Simulation summary

DFT (PBE) gives FePtNi3 (I4mm) (-2% biaxial strain in the (001) plane) a density of states within about 0.2 eV of the Fermi level of 1.245 states/eV per atom, a spin polarisation near the Fermi level of -64.97 %, a largest spin moment on one atom of 2.723 μB, an energy relative to the unstrained cell of 8.299 meV/atom and a mean in-plane stress, positive in tension of -5.909 GPa. DFT (PBE) gives triclinic ordered Sn0.625Si0.375 (P1) a density of states within about 0.2 eV of the Fermi level of 0.279 states/eV per atom. rSCAN gives tetragonal SrPd2Ge2 (I4/mmm) (on the lattice of SrNi2Ge2) a density of states within about 0.2 eV of the Fermi level of 0.554 states/eV per atom. DFT-LDA gives Pd5Ge2Si3 (C2/m) (at 4 GPa) (remark: doubtful: the average over energy may be far from the value at the Fermi level itself, and can even change the other way) a density of states within about 0.2 eV of the Fermi level of 0.323 states/eV per atom. rev-vdW-DF2 gives monoclinic SnWSe4 (P2/m) a density of states within about 0.2 eV of the Fermi level of 0.385 states/eV per atom. DFT-LDA predicts that CaCdZnSb2 (P3m1) (-1% biaxial strain in the (0001) plane) has a density of states within about 0.2 eV of the Fermi level of 0.028 states/eV per atom. RPBE gives rock-salt ScBi (Fm-3m) a density of states within about 0.2 eV of the Fermi level of 0.200 states/eV per atom, a mean Fermi velocity of 5.851 10⁵ m/s, a shear modulus (Hill average) of 28.28 GPa, a Young's modulus (Hill average) of 72.12 GPa, an elastic constant C11 of 117.6 GPa and an elastic constant C12 of 21.44 GPa. DFT (PBE) predicts that tetragonal Ag2In4Sn (I4mm) has a density of states within about 0.2 eV of the Fermi level of 0.431 states/eV per atom. DFT (PBEsol) predicts that cubic PtAg3 (Pm-3m) (+0.75% biaxial strain in the (001) plane) has a density of states within about 0.2 eV of the Fermi level of 0.335 states/eV per atom, a mean Fermi velocity of 8.462 10⁵ m/s, an energy relative to the unstrained cell of 0.668 meV/atom and a mean in-plane stress, positive in tension of 0.885 GPa. DFT (PBE) gives monoclinic W3GeSi5 (Cm) (-2% biaxial strain in the (010) plane) (remark: doubtful) a density of states within about 0.2 eV of the Fermi level of 0.091 states/eV per atom. DFT (PBE) gives InPb2N (P63/mmc) a density of states within about 0.2 eV of the Fermi level of 0.451 states/eV per atom. AM05 predicts that monoclinic Pt2PdNiSi4 (Pm) (-0.5% biaxial strain in the (010) plane) has a density of states within about 0.2 eV of the Fermi level of 0.257 states/eV per atom. DFT (r2SCAN) gives orthorhombic SrNbO3 (Imma) a density of states within about 0.2 eV of the Fermi level of 0.245 states/eV per atom. DFT (PBE) gives tetragonal TiVO4 (I-4m2) (+2.4% biaxial strain in the (001) plane) a density of states within about 0.2 eV of the Fermi level of 0.574 states/eV per atom, a spin polarisation near the Fermi level of 94.64 %, a largest spin moment on one atom of 0.968 μB, an energy relative to the unstrained cell of 10.78 meV/atom and a mean in-plane stress, positive in tension of 6.593 GPa. PBE+D3 gives RbInCu2O4 (Amm2) a density of states within about 0.2 eV of the Fermi level of 0.358 states/eV per atom. revPBE gives rhombohedral Co3NiGeSi3 (R3) a density of states within about 0.2 eV of the Fermi level of 0.394 states/eV per atom. PW91 predicts that orthorhombic ScVSi2 (Pmma) has a density of states within about 0.2 eV of the Fermi level of 0.879 states/eV per atom. DFT (r2SCAN) predicts that cubic Ta3Sn (Pm-3m) has a density of states within about 0.2 eV of the Fermi level of 0.914 states/eV per atom. DFT-LDA predicts that hexagonal SnWTe4 (P-6m2) has a density of states within about 0.2 eV of the Fermi level of 0.384 states/eV per atom. DFT (PBEsol) predicts that orthorhombic Si4C3Ge (Amm2) (+2.4% uniaxial strain along [010], other dimensions held) has a density of states within about 0.2 eV of the Fermi level of 0.112 states/eV per atom, an energy relative to the unstrained cell of 5.421 meV/atom and a uniaxial stress, positive in tension of 6.310 GPa. PBEsol+D3(BJ) predicts that cubic cupric selenide (Fm-3m) has a density of states within about 0.2 eV of the Fermi level of 0.518 states/eV per atom and a mean Fermi velocity of 8.294 10⁵ m/s. DFT-LDA predicts that FeB-type titanium monosilicide (+2% uniaxial strain along [010], other dimensions held) has a density of states within about 0.2 eV of the Fermi level of 0.287 states/eV per atom, an energy relative to the unstrained cell of 4.328 meV/atom and a uniaxial stress, positive in tension of 5.706 GPa. DFT (r2SCAN) predicts that orthorhombic TiWSi4 (F222) has a density of states within about 0.2 eV of the Fermi level of 0.288 states/eV per atom. DFT (PBEsol) gives trigonal AuCuSn2 (P-3m1) a density of states within about 0.2 eV of the Fermi level of 0.341 states/eV per atom and a mean Fermi velocity of 10.99 10⁵ m/s.